Sr3GeO5 in P-43m
functional: HSE06
calculated bandgap energy: 3.86 eV

LiC2N3 in No. 63
functional: rVV10
remark: doubtful
harmonic average of the effective mass of holes over crystal directions: 2.526 m_0